r2SCAN run on C11b MoSi2 with Sb substituted on Si sites at the (112)[1-10] symmetric tilt grain boundary, substituting for Si on the boundary plane, one solute atom per 0.82 nm² (remark: not checked against measurements; the solute relaxes over 1 Å off that site) finished: E_seg relative to a substitutional site in bulk MoSi2 (negative if bound) = -0.90 eV